DFT results

At the PBEsol+DMFT at 600 K level, Mn2Se3 in R-3c (double counting: following, kelvin: 600) shows a magnetic-ion share of the DOS at whichever edge of that gap has the smaller share of 0.0 %.

According to PBEsol+DMFT at 600 K, CsFeO2 in Fd-3m has a magnetic-ion share of the DOS at whichever edge of that gap has the smaller share of 57 %.

At the PBEsol+DMFT at 600 K level, MnTcO3 in R-3 (double counting: following, kelvin: 600) shows a magnetic-ion share of the DOS at whichever edge of that gap has the smaller share of 68 %.

According to PBEsol+DMFT at 600 K, CrVO3 in R-3 (double counting: following, kelvin: 600) has a magnetic-ion share of the DOS at whichever edge of that gap has the smaller share of 73 %.

At the PBEsol+DMFT at 600 K level, K2NiF4-type Sr2CrO4 (double counting: following, kelvin: 600) shows a magnetic-ion share of the DOS at whichever edge of that gap has the smaller share of 0.0 %.

According to PBEsol+DMFT at 600 K, Ca2FeO3Br in P4/nmm has a magnetic-ion share of the DOS at whichever edge of that gap has the smaller share of 57 %.

At the PBEsol+DMFT at 600 K level, Na6PdI8 in I4/mmm shows a magnetic-ion share of the DOS at whichever edge of that gap has the smaller share of 0.0 %.

At the PBEsol+DMFT at 600 K level, MnSc2S4 in Fd-3m (double counting: following, kelvin: 600) shows a magnetic-ion share of the DOS at whichever edge of that gap has the smaller share of 2 %.

At the PBEsol+DMFT at 600 K level, CdFeO2 in C2/m (double counting: following, kelvin: 600) shows a magnetic-ion share of the DOS at whichever edge of that gap has the smaller share of 0.0 %.

At the PBEsol+DMFT at 600 K level, Li2CrO3 in C2/m (double counting: following, kelvin: 600) shows a magnetic-ion share of the DOS at whichever edge of that gap has the smaller share of 0.0 %.